## gaseous RhCl2(OH), name: dichloro(hydroxo)rhodium
r2SCAN-D4//ωB97X-D3(BJ) results
remark: not checked against measurements; a ground state's spin is unsure
vertical ionization potential: 9.38 eV
adiabatic ionization energy (AIE): 9.40 eV
vertical electron affinity (VEA): 2.27 eV
EA_ad: 3.34 eV

## a-InGaZnO4 cooled at a rate of 270 × 10¹² K/s, In atom (bonded to 5 O; 3.96 Å from the defect) at interstitial H (charge -1; as H on metal; nearest metals In at 1.8 Å, In at 1.9 Å, In at 2.6 Å, Zn at 3.2 Å and In at 3.6 Å)
DFT (r2SCAN) results
remark: not checked against measurements; a learned potential made the glass; usually not the lowest form at this charge; without the cell's charged background, about 0.2 eV higher per unit of positive charge; with the core hole its sign may differ
initial-state contribution to the In 1s binding energy shift from the average over In atoms in the defect-free film: 0.62 eV
initial-state chemical shift of the In 1s XPS binding energy from the same atom's defect-free value: 0.08 eV

## Pd(111) with adsorbed SiH4 and no other surface species or termination layer, coverage 0.95 per nm², reacted: split into SiH (on Pd) and 3 × H (on Pd), 3 Si-H bonds opened
vdW-DF2 results
min. d(Si–Pd), adsorbate Si to surface Pd: 2.28 Å

## bare β-Ga2O3(010), reaction Ga(tfac)3* + 3 H* (on O) → Ga vacancy holding 3 H + Ga(tfac)3(g) (tfac = trifluoroacetylacetonate) at a top Ga atom (originally bonded to 3 O), 1.37 nm² cell
ωB97M-V//r2SCAN+rVV10 results
remark: not checked against measurements; a state may be metastable; crowded by its periodic images; the surface is metastable, as it has a lower form
ΔE_des of the etch product: 4.37 eV

## Ru(acac)2(CO)2 adsorbed on Al-terminated RuAl(100) precovered with 1.9 acac per nm², 1.61 nm² cell, acac: acetylacetonate
optB88-vdW//rev-vdW-DF2 results
remark: the same calculation in rev-vdW-DF2 missed its lab check on clean surfaces
Ead (negative = bound): -3.77 eV
change in adsorption energy relative to the clean surface (positive = weaker binding): 0.51 eV

## Au_3 cluster adsorbed on Ir(111), lowest-energy isomer identified, without surface reaction
r2SCAN+rVV10 results
remark: this method missed its lab check
per-atom dissociation energy of the supported cluster into isolated adatoms: 0.14 eV
energy required to detach a single atom from the cluster onto the bare surface as an isolated adatom: 0.25 eV
formation energy per metal atom (reference: bulk metal): 0.23 eV
E_bind per atom, free-atom reference (positive = stable): 3.59 eV

## one Cr atom on a free-standing octahedral (1T) ZrS2 monolayer missing one S atom from the upper face and a nearest S atom from the lower face
HSE06+rVV10 on r2SCAN+rVV10 geometries results
remark: the same calculation in r2SCAN+rVV10 missed its lab check; the empty opening is metastable
depth of the deepest binding site below the free-atom energy (positive if bound): 2.56 eV
ETS − E_free atom for penetration through the sheet: -1.17 eV
energy of the lowest-energy site referenced to the adatom on the pristine sheet: -0.06 eV
relative energy of the pass-through transition state (zero: adatom on pristine sheet): 1.33 eV

## amorphous SiO2 with 4.1 OH per nm², reaction O-H* + MoOF4 → O-MoOF3* + HF, 1.45 nm² cell, gas at 10 Pa
transition-state theory on r2SCAN+rVV10 results
remark: not checked against measurements; one patch of a glass that a learned potential made; the slab has a lower form
Arrhenius activation energy for desorption of the gaseous product at 250 °C: 0.24 eV
log10 A (s⁻¹) for desorption of the gaseous product at 250 °C: 15.3
decadic logarithm of the rate constant for release of the gaseous product from the surface in s⁻¹ at 250 °C: 12.9

## amorphous HfO2, one He atom, at one cell's bottleneck, in a ring of 4 Hf and 4 O atoms, centred 1.38 Å from the nearest atom of the undisturbed glass, closest contact He to O 1.94 Å
PBE0-D3(BJ) on r2SCAN+rVV10 geometries results
remark: not checked against measurements; a learned potential made the glass; bonds of the glass change
energy barrier for permeation from the gas phase to the highest saddle point on the most favourable path through the glass: 2.18 eV
ETS − E_min for diffusion (TS: highest point of the easiest path through the glass, min: lowest-energy site): 1.79 eV

## 4H-silicon carbide (No. 186), H_i–Vac_Si complex, 4H polytype, charge -1, spin 1, on the hexagonal site of Si, about C3v symmetry, nucleus: Si with 4 C at 1.83 to 1.90 Å, 1.83 Å from the atom with the most spin, mean of 3 alike
PBEsol on HSE06 geometries results
remark: the isotropic part lacks core polarization
A_iso(²⁹Si): 9.49 MHz
silicon-29 dipolar hyperfine coupling constant (A∥ − A_iso)/2: 0.04 MHz

## Cu at the coherent Σ3 (112)[1-10] twin STGB of Mo (bcc), on Mo sites, solute coverage 2.74 atoms/nm²
r2SCAN + Landauer transport results
remark: this method missed its lab check on pure metals' clean boundaries; may not be converged
ΔγGB (specific resistance change from the clean GB): 0.131 fΩ m²
areal resistance: 0.791 fΩ m²
⟨R⟩, average electron reflection probability: 48.7 %
Landauer conductance per unit area: 0.6154 ×10¹⁵ S/m²

## Sb_Si substitutional defect at the coincidence-site interface of tetragonal-phase WSi2(110) and Ta-terminated WC-structured TaN(0001), one solute per 0.71 nm² of interface, lattice-matched at 4:9 surface cells with a 0.2° twist, mismatch strain of 3.1% and 2.3% taken up by TaN
RPBE results
remark: not checked against measurements; an idealized interface, with no sites tried inside the TaN
E_seg,min (from a substitutional site in bulk WSi2, negative if bound): -0.60 eV

## ZnO:Sc (P63mc, [Sc] = 2.6×10²¹ cm⁻³, 6.25% of Zn sites), periodic charge-neutral doping, pristine r2SCAN lattice constants, SOC not included
HSE06 on r2SCAN geometries results
remark: this method missed its lab check
computed doped-minus-undoped band gap difference using the host-like band edges: -0.184 eV

## SiO2 over Si3N4, N atom (bonded to 3 Si at 1.71 to 1.78 Å; 3.4 Å from the defect's centre; 3.7 Å into the amorphous Si3N4 from the interface) at an N vacancy (charge -3; 5.8 Å into the amorphous Si3N4 from the interface) in a stack
HSE06 ΔSCF results
remark: atoms' shifts narrowly missed their lab check; one small model of the interface; atoms move off their sites; not converged with the cell's size
ΔEB(N 1s) relative to the same atom in the defect-free system: -1.67 eV

## gas-phase dissociative electron attachment e⁻ + TiCl3(StBu) → TiCl2(StBu)⁻ + Cl
B2GP-PLYP-D3(BJ)//ωB97X-D3(BJ) results
remark: not checked against measurements
thermodynamic energy threshold E_thr at 0 K: 2.56 eV

## cleavage of fluorine from surface-bound SiF2, with SiF and F both staying adsorbed, on tetragonal WSi2(112) terminated by silicon
harmonic transition-state theory on RPBE//rev-vdW-DF2 results
remark: the surface itself rearranges
log10(k1/s⁻¹), forward step, T = 200 °C: 3.9
log10(k1/s⁻¹), forward step, T = 300 °C: 5.4
log10(k1/s⁻¹), forward step, T = 400 °C: 6.4
log₁₀(k_−1/s⁻¹), reverse step, per site with θ = 1 for each reacting adsorbate, T = 300 °C: 3.8
reactive sticking coefficient at 300 °C (log10): -0.4